Computed values

Within LDA, a (100) slab of Ca$_{2}$Sr$_{2}$SiGe (space group Pmn2$_{1}$, no. 31) (d$_{slab}$ = 7.4 Å) (remark: doubtful: it includes the strain energy of another functional's geometry) is found to have a specific surface energy of 0.88 J/m². The (001) surface of Fe4Ni (space group I4/mmm) (7.1 Å film) was studied in EAM (force field), where its specific surface energy equals 1.73 J/m². A (010) slab of ZnNa$_{6}$Ge$_{2}$ (space group C2/m, no. 12) (d$_{slab}$ = 10.4 Å) was studied in r2SCAN, where its specific surface energy equals 0.48 J/m². Within PBE, a (001) slab of AuNa$_{2}$KO$_{2}$ (space group Pnnm, no. 58) (d$_{slab}$ = 7.9 Å) is found to have a specific surface energy of 0.56 J/m². A (11$\bar{2}$0) slab of PtLi (space group P$\bar{6}$m2, no. 187) (d$_{slab}$ = 6.9 Å) was studied in PBEsol (remark: doubtful: it includes the strain energy of another functional's geometry), where its specific surface energy equals 1.65 J/m². A (001) slab of CrB-type NiZr (d$_{slab}$ = 10.0 Å) was studied in LDA (remark: doubtful: it includes the strain energy of another functional's geometry), where its specific surface energy equals 2.23 J/m². Within PBEsol, a (10$\bar{1}$0) slab of Al$_{2}$Ti$_{4}$CN (space group P$\bar{3}$m1, no. 164) (d$_{slab}$ = 7.8 Å) is found to have a specific surface energy of 2.77 J/m². Within PET-OMat-S (machine-learned potential), a (100) slab of Ti$_{2}$Si$_{3}$Ge (space group C2, no. 5) (d$_{slab}$ = 4.2 Å) is found to have a specific surface energy of 1.41 J/m². Within PBEsol+D3(BJ), a (010) slab of Al$_{2}$CO (space group Ima2, no. 46) (d$_{slab}$ = 7.8 Å) (remark: doubtful: it includes the strain energy of another functional's geometry) is found to have a specific surface energy of 1.91 J/m². Within PBE, a (010) slab of MoTi (space group Cmmm, no. 65) (d$_{slab}$ = 9.3 Å) is found to have a specific surface energy of 2.16 J/m². A (11$\bar{2}$0) slab of Li$_{4}$SSe (space group R$\bar{3}$m, no. 166) (d$_{slab}$ = 8.3 Å) was studied in PET-OMat-S (machine-learned potential), where its specific surface energy equals 0.44 J/m². A (100) slab of marcasite-type RuAs$_{2}$ (space group Pnnm, no. 58) (d$_{slab}$ = 10.9 Å) was studied in PET-MAD-S 1.6 (machine-learned potential), where its specific surface energy equals 2.10 J/m². A (0001) slab of A7 Sb (d$_{slab}$ = 18.4 Å) was studied in LDA (remark: doubtful: it includes the strain energy of another functional's geometry), where its specific surface energy equals 0.34 J/m². A (100) slab of InSc$_{4}$N$_{5}$ (space group C2/m, no. 12) (d$_{slab}$ = 9.2 Å) was studied in PET-MAD-S 1.6 (machine-learned potential), where its specific surface energy equals 3.50 J/m². Within PET-OMat-S (machine-learned potential), a (010) slab of AlInSc$_{3}$N$_{5}$ (space group Imm2, no. 44) (d$_{slab}$ = 9.0 Å) is found to have a specific surface energy of 0.91 J/m². A (100) slab of Zn$_{4}$MgSeTe$_{4}$ (space group Imm2, no. 44) (d$_{slab}$ = 8.7 Å) was studied in PBE, where its specific surface energy equals 0.24 J/m². Within MACE-MPA-0 (machine-learned potential), a (11$\bar{2}$0) slab of AlYScN$_{3}$ (space group P3m1, no. 156) (d$_{slab}$ = 6.3 Å) is found to have a specific surface energy of 1.56 J/m². Within SCAN, a (001) slab of ZrGeO$_{4}$ (space group I4$_{1}$/a, no. 88) (d$_{slab}$ = 10.5 Å) (remark: doubtful: it includes the strain energy of another functional's geometry) is found to have a specific surface energy of 1.18 J/m². Within PBE+D3(BJ), a (0001) slab of BiLi$_{3}$ (space group P6$_{3}$/mmc, no. 194) (d$_{slab}$ = 8.5 Å) is found to have a specific surface energy of 0.56 J/m². Within SevenNet-l3i5 (machine-learned potential), a (100) slab of NbYO$_{4}$ (space group P2$_{1}$, no. 4) (d$_{slab}$ = 10.2 Å) is found to have a specific surface energy of 0.85 J/m². The (110) surface of chalcopyrite MgSiAs2 (space group I-42d) (8.4 Å film) was studied in PBEsol+D3(BJ) (remark: doubtful: it includes the strain energy of another functional's geometry), where its specific surface energy equals 0.99 J/m². A (001) slab of cubic ZrOS (d$_{slab}$ = 8.6 Å) was studied in MACE-MPA-0 (machine-learned potential), where its specific surface energy equals 1.37 J/m². Within PBE, a (10$\bar{1}$0) slab of CoF$_{3}$ (space group R$\bar{3}$c, no. 167) (d$_{slab}$ = 4.4 Å) (remark: not the ground state) is found to have a specific surface energy of 0.12 J/m². Within CHGNet 0.3.0 (machine-learned potential), the (11-20) surface of MgCdTe2 (space group R3m) (9.3 Å film) is found to have a specific surface energy of 0.14 J/m².